Simulation summary

alpha-Al2O3 [R-3c], Mg on Al's site next to a vacancy of O, net spin 1 μB at charge 0 and 0 μB at charge -1
functional: r²SCAN
remark: such values missed their lab check
reorganisation energy λ for q = 0, starting at the q = -1 equilibrium geometry: 1.60 eV
S_HR in charge state 0, from the geometry of charge state -1: 24
energy of the effective phonon mode at charge 0, 1D configuration coordinate for the 0/-1 transition: 58 meV
reorganisation energy λ for q = -1, starting at the q = 0 equilibrium geometry: 1.55 eV
S_HR in charge state -1, from the geometry of charge state 0: 23
energy of the effective phonon mode at charge -1, 1D configuration coordinate for the 0/-1 transition: 59 meV

β-Ga₂O₃, Pb-on-Ga substitution, Ga sublattice position coordinated by 6 O atoms, mean separation 2.00 Å, total spin magnetization 1 μB (charge state 0), 0 μB (charge state -1)
functional: r²SCAN
remark: one charge is never the lowest (negative U); such values missed their lab check
reorganisation energy λ for q = 0, starting at the q = -1 equilibrium geometry: 0.95 eV
S_HR in charge state 0, from the geometry of charge state -1: 22
energy of the effective phonon mode at charge 0, 1D configuration coordinate for the 0/-1 transition: 35 meV
reorganisation energy λ for q = -1, starting at the q = 0 equilibrium geometry: 0.84 eV
S_HR in charge state -1, from the geometry of charge state 0: 20
energy of the effective phonon mode at charge -1, 1D configuration coordinate for the 0/-1 transition: 34 meV

alpha-quartz SiO₂, pair made of an As-on-Si substitution and a C-on-O substitution, total spin moment of 1 μB in the 0 charge state and 0 μB in the -1 charge state
functional: r²SCAN
remark: it has rearranged away from the named sites; such values missed their lab check
reorganisation energy λ for q = 0, starting at the q = -1 equilibrium geometry: 1.19 eV
S_HR in charge state 0, from the geometry of charge state -1: 28
energy of the effective phonon mode at charge 0, 1D configuration coordinate for the 0/-1 transition: 34 meV
reorganisation energy λ for q = -1, starting at the q = 0 equilibrium geometry: 1.21 eV
S_HR in charge state -1, from the geometry of charge state 0: 27
energy of the effective phonon mode at charge -1, 1D configuration coordinate for the 0/-1 transition: 37 meV